Computed values

Ca$_8$CuIr$_2$ [Cm] by r2SCAN => field gradient Vzz (Cu) -2.03 ×10²¹ V/m², field gradient's asymmetry (Cu) 0.93, quadrupole coupling size (Cu) 10.8 MHz, highest NQR line (Cu) 6.11 MHz
Tl2WI2Cl4 [C2/m] by r2SCAN+U+rVV10 => field gradient Vzz (Tl) 10.3 ×10²¹ V/m², field gradient's asymmetry (Tl) 0.07, field gradient Vzz (W) -14.9 ×10²¹ V/m², field gradient's asymmetry (W) 0.04, field gradient Vzz (I) 32.1 ×10²¹ V/m², field gradient's asymmetry (I) 0.07
Ag$_2$MnO$_8$SrV$_2$ [C2/c] by r2SCAN+U => field gradient Vzz (Ag) -9.67 ×10²¹ V/m², field gradient's asymmetry (Ag) 0.07, field gradient Vzz (Sr) 4.33 ×10²¹ V/m², field gradient's asymmetry (Sr) 0.58, quadrupole coupling size (Sr) 32.0 MHz, highest NQR line (Sr) 5.18 MHz
NiPd$_{14}$Sb [Amm2] by r2SCAN => field gradient Vzz (Ni) -4.29 ×10²¹ V/m², field gradient's asymmetry (Ni) 0.42, quadrupole coupling size (Ni) 16.8 MHz, highest NQR line (Ni) 8.64 MHz, field gradient Vzz (Sb) -4.88 ×10²¹ V/m², field gradient's asymmetry (Sb) 0.26
CrCuSe$_4$Ti [Imma] by r2SCAN => field gradient Vzz (Cu) -1.05 ×10²¹ V/m², field gradient's asymmetry (Cu) 0.72, quadrupole coupling size (Cu) 5.61 MHz, highest NQR line (Cu) 3.04 MHz, field gradient Vzz (Cr) -1.01 ×10²¹ V/m², field gradient's asymmetry (Cr) 0.80
LaN$_3$NbZr [P2$_1$/m] by r2SCAN => field gradient Vzz (La) -9.10 ×10²¹ V/m², field gradient's asymmetry (La) 0.39, quadrupole coupling size (La) 45.3 MHz, highest NQR line (La) 9.57 MHz, field gradient Vzz (Zr) -4.61 ×10²¹ V/m², field gradient's asymmetry (Zr) 0.46
GaSi$_2$Ti$_5$ [I4/mcm] by r2SCAN => field gradient Vzz (Ga) 0.92 ×10²¹ V/m², field gradient's asymmetry (Ga) 0.00, quadrupole coupling size (Ga) 3.80 MHz, highest NQR line (Ga) 1.90 MHz, field gradient Vzz (Si) 1.85 ×10²¹ V/m², field gradient's asymmetry (Si) 0.83
As$_2$LaNi$_4$ [R$\bar{3}$m] by r2SCAN => field gradient Vzz (La) -5.90 ×10²¹ V/m², field gradient's asymmetry (La) 0.00, quadrupole coupling size (La) 29.4 MHz, highest NQR line (La) 6.30 MHz, field gradient Vzz (As) -5.55 ×10²¹ V/m², field gradient's asymmetry (As) 0.00
BaTiS3 [Pnma] by r2SCAN => field gradient Vzz (Ba) -2.62 ×10²¹ V/m², field gradient's asymmetry (Ba) 0.36, quadrupole coupling size (Ba) 14.9 MHz, highest NQR line (Ba) 7.62 MHz, field gradient Vzz (Ti) 0.28 ×10²¹ V/m², field gradient's asymmetry (Ti) 0.66
Fe$_3$Pt$_4$Rh [Pmma] by r2SCAN => field gradient Vzz (Rh) -3.22 ×10²¹ V/m², field gradient's asymmetry (Rh) 0.47
PrNiGe2 [Cmcm] by r2SCAN => field gradient Vzz (Ni) 1.07 ×10²¹ V/m², field gradient's asymmetry (Ni) 0.54, quadrupole coupling size (Ni) 4.18 MHz, highest NQR line (Ni) 2.19 MHz
Sb$_3$Y [Pmm2] by r2SCAN+rVV10 => field gradient Vzz (Y) 1.40 ×10²¹ V/m², field gradient's asymmetry (Y) 0.68